{"compound": "GaAs", "space_group": "No. 216", "system": "Te substituting for As at an undissociated screw dislocation, Burgers vector 1/2⟨110⟩, line along ⟨110⟩, core structure: glide set, reconstructed with a double period, one defect per 16.0 Å of line", "method": "r2SCAN meta-GGA", "remark": "not checked against measurements", "transition level above the bulk valence band (+1/0, at the core) [eV]": 0.53, "transition level above the bulk valence band (0/-1, at the core) [eV]": 0.68}